Simulation summary

[r2SCAN+rVV10] a shorted capacitor of polar (Pca21) Hf0.5Zr0.5O2 (001) between Ta-ended TaC(111) electrodes, 8 cation planes thick, ordered alloy, rock-salt TaC strained to fit the film, abrupt single-domain model, polarization counted from cubic fluorite, polarized from bottom to top, with one O moved from the film's outermost layer into the electrode at the top interface, one per 79 Å², neutral cell (remark: not checked against measurements; an electrode reconstructed; the defect may be spread over several sites): net electrons gained by the bottom electrode's host atoms from the defect (QTAIM) = 0.10, defect-induced Bader electron gain of the top electrode's own atoms = -0.26, net Bader charge of the moved O = -1.38 e, penetration depth of the moved O into the electrode, measured from its first metal plane = 1.32 angstrom
[HSE06 on r2SCAN geometries] Ga-Zn-O in the amorphous phase (Ga:Zn at. ratio 2:1), Ga atom (bonded to 4 O; 2.77 Å from the defect) at interstitial H (charge +1; as a hydroxyl; nearest metals Ga at 2.4 Å, Zn at 2.5 Å, Zn at 2.6 Å, Ga at 2.8 Å and Ga at 3.1 Å) (remark: such values missed their lab check; a learned potential made the glass): gallium-71 quadrupolar coupling C_Q = 18.6 MHz
[DD-r2SCAN] β-gallium oxide, Zr(Ga)–Li(Ga), charge-state-specific ground-state geometry (remark: its two charges lie on unlike sites or axes; not checked against measurements): (0/+) thermodynamic transition level above the valence band edge = 1.60 eV, linear pressure coefficient of ε(+1/0) − E_VBM = -14 meV/GPa, pressure coefficient of EC − ε(+1/0) = 59 meV/GPa
[r2SCAN] a-InGaZnO (In:Ga:Zn = 4:1:1), In atom (bonded to 5 O; 3.96 Å from the defect) at interstitial H (charge -1; as a hydroxyl; nearest metals In at 2.5 Å, In at 2.7 Å, In at 2.8 Å, In at 3.2 Å and In at 3.3 Å) (remark: such values missed their lab check, which had only other elements; a learned potential made the glass; metals trap two of the electrons, and in HSE06 such forms are almost never as stable as charge +1; includes a lasting rearrangement of the glass): ¹¹⁵In quadrupole coupling C_Q (eQV_zz/h) = -309 MHz, electric field gradient asymmetry parameter = 0.77